Calculations on Cu(Y) in cubic Y₂O₃ (6-coordinate Y site, mean Y–O bond length 2.28 Å, spin-only moments 2 μB (charge +2) and 1 μB (charge +1)) with DD-r2SCAN (remark: the same atoms are lower as another defect; the host itself traps this carrier about as well) yield a charge-state transition level (2+/+) referenced to the VBM of 1.18 eV and a charge-state transition level (2+/+) under the CBM of 5.64 eV.
Calculations on RuCl₂(CO)(a) → RuCl(CO)(a) + Cl(a) on RuAl(110)-Al/Ru with harmonic transition-state theory on RPBE//rev-vdW-DF2 yield a log₁₀ of the forward rate constant kf (s⁻¹) at 200 °C of 11.0, a log₁₀ of the forward rate constant kf (s⁻¹) at 300 °C of 11.3, a log₁₀ of the forward rate constant kf (s⁻¹) at 400 °C of 11.5 and a log10 of the backward rate constant in site⁻¹ s⁻¹ at 300 °C and unit coverages of 8.7.
Calculations on the band of the wag of CH2 bonded to C and O (the higher in wavenumber of 2 such; one mode per cell) at the reacting site after the step O-HfCl3* + glycol → O-HfCl2(OCH2CH2OH)* + HCl (earlier: HfCl4 binds at O-H and loses Cl as HCl) on α-cristobalite SiO₂(101) with a single-silanol density of 4.9 nm⁻² (lateral cell size 1.6 nm²) with r2SCAN+rVV10 (remark: not checked against measurements; the product may have lower forms) yield a surface-normal component of the infrared intensity per cell of 1.0 km/mol.
With r2SCAN+rVV10, we obtain for TaCl₅ on O-precovered W(110) (half monolayer, threefold hollows, 2×1 periodicity) (not dissociated, surface concentration 0.88E14 cm-2) (remark: at best metastable, as a reacted form is lower in r2SCAN+rVV10) a shortest adsorbate–surface Cl–W distance of 2.60 Å, a shortest adsorbate–surface Ta–O distance of 2.00 Å and a largest change in Ta–Cl bond distance upon adsorption of 0.376 Å.